Computed values

## O vacancy decorated with NH near the interface of amorphous Al<sub>2</sub>O<sub>3</sub> on amorphous InGaZnO<sub>4</sub>, z = 6.4 Å into amorphous InGaZnO<sub>4</sub>, with z = 0 at interface 1
HISS results
remark: one site in one model; the defect moves or rebonds away from this site; a lower structure may be missing; the passivant doesn't stay bonded at the defect; includes a wider rearrangement of the stack; not checked against measurements
energy released on binding a free NH radical with the Fermi level at the top of the amorphous InGaZnO<sub>4</sub> valence band: 6.71 eV
binding energy relative to an isolated NH radical (positive if bound) with the Fermi level at midgap of amorphous InGaZnO<sub>4</sub>: 3.16 eV

## NH-decorated oxygen vacancy close to the a-SiO<sub>2</sub>/a-InGaZnO<sub>4</sub> interface in model 2, z = 2.3 Å into amorphous InGaZnO<sub>4</sub>, with z = 0 at interface 1
r2SCAN results
remark: one site in one model; the passivant doesn't stay bonded at the defect; includes a wider rearrangement of the stack; not checked against measurements
binding energy with respect to a gas-phase NH radical, positive when bound, with charge q = +1 before and after: 4.22 eV

## O vacancy decorated with NH near the interface of amorphous HfO<sub>2</sub> on amorphous In<sub>2</sub>O<sub>3</sub>, z = 0.6 Å into amorphous In<sub>2</sub>O<sub>3</sub>, with z = 0 at interface 1
r2SCAN results
remark: one site in one model; a lower structure may be missing; includes a wider rearrangement of the stack; not checked against measurements
binding energy with respect to a gas-phase NH radical, positive when bound, with charge q = +2 before and after: 2.65 eV